{"compound": "CH3Br* on W(110)", "method": "detailed balance with unit sticking on rev-vdW-DF2", "remark": "this method missed its lab check on binding energies", "log10 of the rate constant for desorption in s⁻¹ at 200 °C": 6.6, "log10 of the rate constant for desorption in s⁻¹ at 300 °C": 8.1, "log10 of the rate constant for desorption in s⁻¹ at 400 °C": 9.1}
{"compound": "CH3C(CH2)NH2 adsorbed on Al/Cu-terminated θ-CuAl2(101)", "method": "detailed balance with unit sticking on optB88-vdW//rev-vdW-DF2", "remark": "the same calculation in rev-vdW-DF2 missed its lab check on binding energies", "log10 of the rate constant for desorption in s⁻¹ at 200 °C": 7.0, "log10 of the rate constant for desorption in s⁻¹ at 300 °C": 8.7, "log10 of the rate constant for desorption in s⁻¹ at 400 °C": 9.8}
{"compound": "HN(CH3)2* on Al/Cu-terminated η2-CuAl(001), Miller indices in the b < c < a setting", "method": "detailed balance with unit sticking on rev-vdW-DF2", "remark": "this method missed its lab check on binding energies", "log10 of the rate constant for desorption in s⁻¹ at 200 °C": 3.1, "log10 of the rate constant for desorption in s⁻¹ at 300 °C": 5.4, "log10 of the rate constant for desorption in s⁻¹ at 400 °C": 7.1}
{"compound": "BHI2* on Mo(111)", "method": "detailed balance with unit sticking on rev-vdW-DF2", "remark": "this method missed its lab check on binding energies; some starts fell apart, so it may be short-lived", "log10 of the rate constant for desorption in s⁻¹ at 200 °C": 4.0, "log10 of the rate constant for desorption in s⁻¹ at 300 °C": 6.1, "log10 of the rate constant for desorption in s⁻¹ at 400 °C": 7.5}
{"compound": "Al(N(CH3)2)2(Me-amd) adsorbed on Al/Ru-terminated RuAl(110)", "system": "Me-amd: N,N'-dimethylacetamidinate", "method": "detailed balance with unit sticking on r2SCAN+rVV10//rev-vdW-DF2", "remark": "the same calculation in rev-vdW-DF2 missed its lab check on binding energies; the slab's lower magnetic state isn't used", "log10 of the rate constant for desorption in s⁻¹ at 200 °C": -9.1, "log10 of the rate constant for desorption in s⁻¹ at 300 °C": -3.5, "log10 of the rate constant for desorption in s⁻¹ at 400 °C": 0.4}
{"compound": "CH3C(CH2)OH* on Ir(100)", "method": "detailed balance with unit sticking on r2SCAN+rVV10//rev-vdW-DF2", "remark": "the same calculation in rev-vdW-DF2 missed its lab check on binding energies", "log10 of the rate constant for desorption in s⁻¹ at 200 °C": -4.1, "log10 of the rate constant for desorption in s⁻¹ at 300 °C": -0.2, "log10 of the rate constant for desorption in s⁻¹ at 400 °C": 2.5}
{"compound": "CO2* on Rh(100)", "method": "detailed balance with unit sticking on rev-vdW-DF2", "remark": "this method missed its lab check on binding energies", "log10 of the rate constant for desorption in s⁻¹ at 200 °C": 11.8, "log10 of the rate constant for desorption in s⁻¹ at 300 °C": 12.6, "log10 of the rate constant for desorption in s⁻¹ at 400 °C": 13.1}
{"compound": "SiF2I2 adsorbed on Si-terminated ZrSi2(021) (axes c < a < b)", "method": "detailed balance with unit sticking on rev-vdW-DF2", "remark": "this method missed its lab check on binding energies; some starts fell apart, so it may be short-lived", "log10 of the rate constant for desorption in s⁻¹ at 200 °C": 11.0, "log10 of the rate constant for desorption in s⁻¹ at 300 °C": 11.9, "log10 of the rate constant for desorption in s⁻¹ at 400 °C": 12.5}
{"compound": "Al(CH3)Cl2 on the Al-terminated (10-11) surface of Ni2Al3", "method": "detailed balance with unit sticking on r2SCAN+rVV10//rev-vdW-DF2", "remark": "the same calculation in rev-vdW-DF2 missed its lab check on binding energies", "log10 of the rate constant for desorption in s⁻¹ at 200 °C": -8.5, "log10 of the rate constant for desorption in s⁻¹ at 300 °C": -4.1, "log10 of the rate constant for desorption in s⁻¹ at 400 °C": -1.0}
{"compound": "SiBr3Cl adsorbed on the Si-terminated HfSi(210) surface (b < c < a)", "method": "detailed balance with unit sticking on rev-vdW-DF2", "remark": "this method missed its lab check on binding energies", "log10 of the rate constant for desorption in s⁻¹ at 200 °C": 8.2, "log10 of the rate constant for desorption in s⁻¹ at 300 °C": 9.6, "log10 of the rate constant for desorption in s⁻¹ at 400 °C": 10.6}
{"compound": "CH4 on the Al-terminated (100) surface of NiAl", "method": "detailed balance with unit sticking on rev-vdW-DF2", "remark": "this method missed its lab check on binding energies", "log10 of the rate constant for desorption in s⁻¹ at 200 °C": 11.6, "log10 of the rate constant for desorption in s⁻¹ at 300 °C": 11.5, "log10 of the rate constant for desorption in s⁻¹ at 400 °C": 11.5}
{"compound": "C6H6–MoSi2(110) adsorption system (tetragonal substrate, molybdenum/silicon surface termination)", "method": "detailed balance with unit sticking on rev-vdW-DF2", "remark": "this method missed its lab check on binding energies", "log10 of the rate constant for desorption in s⁻¹ at 200 °C": 7.8, "log10 of the rate constant for desorption in s⁻¹ at 300 °C": 9.1, "log10 of the rate constant for desorption in s⁻¹ at 400 °C": 9.9}
{"compound": "Co(tmeda)Cl2 adsorbed on Co/Si-terminated CoSi2(110)", "system": "tmeda: tetramethylethylenediamine", "method": "detailed balance with unit sticking on optB88-vdW//rev-vdW-DF2", "remark": "the same calculation in rev-vdW-DF2 missed its lab check on binding energies; some starts fell apart, so it may be short-lived", "log10 of the rate constant for desorption in s⁻¹ at 200 °C": -5.0, "log10 of the rate constant for desorption in s⁻¹ at 300 °C": -0.6, "log10 of the rate constant for desorption in s⁻¹ at 400 °C": 2.4}
{"compound": "adsorbed cyclic CH(SiI3)CHCHCHCH on the Ti5Si3(0001) surface exposing both Si and Ti", "method": "detailed balance with unit sticking on optB88-vdW//rev-vdW-DF2", "remark": "the same calculation in rev-vdW-DF2 missed its lab check on binding energies; the program warned about an electronic state; some starts fell apart, so it may be short-lived", "log10 of the rate constant for desorption in s⁻¹ at 200 °C": -6.0, "log10 of the rate constant for desorption in s⁻¹ at 300 °C": -1.6, "log10 of the rate constant for desorption in s⁻¹ at 400 °C": 1.5}
{"compound": "HfCp2Cl2 adsorbed on Hf/N-terminated HfN(100)", "method": "detailed balance with unit sticking on rev-vdW-DF2", "remark": "this method missed its lab check on binding energies", "log10 of the rate constant for desorption in s⁻¹ at 200 °C": -0.9, "log10 of the rate constant for desorption in s⁻¹ at 300 °C": 2.2, "log10 of the rate constant for desorption in s⁻¹ at 400 °C": 4.4}
{"compound": "Al(C2H5)2I adsorbed on Al-terminated Al3Ta(110)", "method": "detailed balance with unit sticking on r2SCAN+rVV10//rev-vdW-DF2", "remark": "the same calculation in rev-vdW-DF2 missed its lab check on binding energies; some starts fell apart, so it may be short-lived", "log10 of the rate constant for desorption in s⁻¹ at 200 °C": -1.9, "log10 of the rate constant for desorption in s⁻¹ at 300 °C": 1.5}
{"compound": "AlBr3 adsorbate on D0₂₃-type ZrAl3(110), Al termination", "method": "detailed balance with unit sticking on RPBE//rev-vdW-DF2", "remark": "the same calculation in rev-vdW-DF2 missed its lab check on binding energies", "log10 of the rate constant for desorption in s⁻¹ at 200 °C": 2.0, "log10 of the rate constant for desorption in s⁻¹ at 300 °C": 4.5, "log10 of the rate constant for desorption in s⁻¹ at 400 °C": 6.2}
{"compound": "TiF3 adsorbate on a Si/Ti-terminated (131) slab of C54-type TiSi2 (bulk axes a < b < c)", "method": "detailed balance with unit sticking on r2SCAN+rVV10//rev-vdW-DF2", "remark": "the same calculation in rev-vdW-DF2 missed its lab check on binding energies", "log10 of the rate constant for desorption in s⁻¹ at 200 °C": -25.8, "log10 of the rate constant for desorption in s⁻¹ at 300 °C": -18.2, "log10 of the rate constant for desorption in s⁻¹ at 400 °C": -12.9}
{"compound": "W((CH3)3CN)2(N(CH3)2)2 adsorbed on Si-terminated tetragonal WSi2(112)", "method": "detailed balance with unit sticking on optB88-vdW//rev-vdW-DF2", "remark": "the same calculation in rev-vdW-DF2 missed its lab check on binding energies", "log10 of the rate constant for desorption in s⁻¹ at 200 °C": -10.3, "log10 of the rate constant for desorption in s⁻¹ at 300 °C": -4.4, "log10 of the rate constant for desorption in s⁻¹ at 400 °C": -0.4}
{"compound": "AlH2(Me-amd)/Co(0001)", "system": "Me-amd: N,N'-dimethylacetamidinate", "method": "detailed balance with unit sticking on optB88-vdW//rev-vdW-DF2", "remark": "the same calculation in rev-vdW-DF2 missed its lab check on binding energies", "log10 of the rate constant for desorption in s⁻¹ at 200 °C": -4.1, "log10 of the rate constant for desorption in s⁻¹ at 300 °C": 0.0, "log10 of the rate constant for desorption in s⁻¹ at 400 °C": 2.9}